| Compound | System | Theory | Remark | net Bader charge of the aluminum atom in the ground state [e] | Q<sub>Bader</sub> of Al (final state, incl. core-hole charge) [e] | Increase in the adsorbate's Bader electron population with the core hole (an overestimate of the charge transfer) |
|---|---|---|---|---|---|---|
| amorphous Al<sub>2</sub>O<sub>3</sub> bearing 7.2 OH groups per square nanometer | Al atom (bonded to H and 2 C, and to O of the surface) of intact adsorbed AlHMe2, θ = 0.90 nm⁻² | r2SCAN on r2SCAN+rVV10 geometries | one small patch, and a learned potential made the glass; the surface is metastable, as it has a lower form; a bond of the surface opens | 2.31 | 2.39 | 0.18 |